Task: estimate the RPBE result for niobium phosphide (No. 187) (remark: doubtful: it includes the strain energy of another functional's geometry).
Answer: E − E(I41md) 8.85 meV per atom